Calculated properties

PBEsol on r2SCAN+rVV10 geometries predicts that an unsupported 6-cation-layer (001) slab cleaved from ferroelectric o-Hf0.5Zr0.5O2 (Pca21) (P ∥ c, alternating Hf/Zr planes, 3 H2O(ads) per face and 1 H⁺ moved (P+ face → P− face) per 26 Å²) (remark: not checked against measurements; some molecules are loosely bound and turn easily; sensitive to the arrangement of H) has a vacuum level step across the film (positive-polarization side minus negative-polarization side) of 0.90 eV.
HSE06 on r2SCAN+rVV10 geometries gives a freestanding (0001)-oriented film of wurtzite GaN (P63mc, 2 cation layers thick) (2×2 slab model with a 35 Å² cross section, F⁻/H⁺ added to the positive/negative side, 3 per side) (remark: not checked against measurements; sensitive to the arrangement of H) a vacuum level step across the film (positive-polarization side minus negative-polarization side) of 3.00 eV.
LDA on r2SCAN+rVV10 geometries predicts that an unsupported 8-cation-layer (011) slab cleaved from ferroelectric o-ZrO2 (Pca21) (c-axis polarization, 38 Å² cell, 2 H2O added to each surface, 1 H⁺ relocated from the positively poled to the negatively poled surface) (remark: not checked against measurements; sensitive to the arrangement of H) has a vacuum level step across the film (positive-polarization side minus negative-polarization side) of 1.00 eV.
r2SCAN on r2SCAN+rVV10 geometries predicts that an unsupported 8-cation-layer (101) slab cleaved from ferroelectric o-HfO2 (Pca21) (polar axis [001], adsorbates: Cl⁻ (positive face) and H⁺ (negative face), 1 each per 36 Å²) (remark: not checked against measurements; sensitive to the arrangement of H) has a vacuum level step across the film (positive-polarization side minus negative-polarization side) of 1.39 eV.
r2SCAN on r2SCAN+rVV10 geometries gives a freestanding (0001)-oriented film of wurtzite AlN (P63mc, 6 cation layers thick) (2×2 slab model with a 33 Å² cross section, Cl⁻/H⁺ added to the positive/negative side, 4 per side) (remark: not checked against measurements; unsure, as the film's gap is nearly or fully closed in r2SCAN+rVV10; sensitive to the arrangement of H) a vacuum level step across the film (positive-polarization side minus negative-polarization side) of 5.03 eV.